First-principles data

Crystal	System	Method	Remark	C 1s XPS binding-energy shift from gaseous BDEAS C bonded to 2 H, N and C [eV]
(-111)-oriented monoclinic HfO2 with a hydroxylated surface holding 2.3 terminal OH, 2.3 bridged OH and 2.3 H2O per square nanometre	C atom (in C4H12NSi; bonded to 2 H, N and C; C-N 1.50 Å, C-C 1.53 Å) of the adsorbed product of the step O-H* + SiH2(NEt2)2 → O-SiH2(NEt2)* + HNEt2, coverage 0.76 per nm²	HSE06 ΔSCF on r2SCAN+rVV10 geometries	not checked against measurements; the product may have lower forms	-0.91